* h-BN (space group P63/mmc), O on N's site next to a vacancy of B, at the measured lattice, charge 0, spin 1, about C2v symmetry, nucleus: B with 3 N at 1.40 to 1.45 Å, 1.4 Å from the atom with the most spin, mean of 2 alike: PBEsol on HSE06 geometries a_iso(¹¹B) -4.97 MHz, b(¹¹B) (A∥ = a + 2b) 3.35 MHz, C_Q(¹¹B) 3.19 MHz, atomic spin population (Voronoi partitioning) 0.011 electrons